{"compound": "oxonium hydrogen sulfate", "space_group": "P1", "method": "r2SCANh", "net spin moment [μB/atom]": 0.00}
{"compound": "ordered PBr₀.₅Cl₃.₅", "space_group": "P2₁", "method": "r2SCAN+D4", "enthalpy of formation [eV/atom]": -0.73}
{"compound": "NaFe4Au3O12", "space_group": "Cc", "method": "DFT-r2SCAN", "volume per atom [Å³/atom]": 10.5}
{"compound": "BeCoO₂", "space_group": "Pna2₁", "method": "r2SCAN+U", "current spin polarization P (maximized over direction) [%]": 0.0, "maximum altermagnetic spin splitting [eV]": 0.00, "average AM spin splitting [eV]": 0.000, "energy by which the lowest altermagnetic ordering is favored over its best non-AM competitor [meV per magnetic atom]": -2.4}
{"compound": "ZnBeO2", "space_group": "P41212", "method": "DFT-PBE", "density [g cm⁻³]": 4.59, "E_coh [eV/atom]": 4.80}
{"compound": "NaF₂", "space_group": "I4/mmm", "method": "DFT-PBE", "density [g cm⁻³]": 2.59, "energy above the convex hull of competing phases [meV per atom]": 35, "E_coh [eV/atom]": 2.94, "DOS at the Fermi level [per eV per atom]": 0.20}
{"compound": "TiVO₄", "space_group": "Pc", "method": "r2SCAN+U", "volume per atom [Å³/atom]": 9.1}
{"compound": "SrLa2Ga2O7", "space_group": "I4/mmm", "method": "PBE0", "calculated band-gap energy [eV]": 5.44}
{"compound": "Zn₂Pt₃O₈", "space_group": "R3m", "method": "DFT-r2SCAN", "enthalpy of formation [eV/atom]": -0.88}
{"compound": "La2MgAg2", "space_group": "P4/mbm", "method": "DFT-r2SCAN", "net spin moment [μB/atom]": 0.00}
{"compound": "LuURh₂", "space_group": "Fm-3m", "method": "DFT-r2SCAN", "maximum local magnetic moment [μ_B]": 2.13, "μ_0M_s [T]": 0.33, "magnitude of the spin polarization at the Fermi level [%]": 52, "ferromagnetic stabilization energy relative to the lowest competing magnetic order [meV per magnetic atom]": 12.5}
{"compound": "Na2TiCl4", "space_group": "Pbam", "method": "r2SCAN+U+rVV10", "maximum local magnetic moment [μ_B]": 1.56, "μ_0M_s [T]": 0.00, "ferromagnetic stabilization energy relative to the lowest competing magnetic order [meV per magnetic atom]": -10}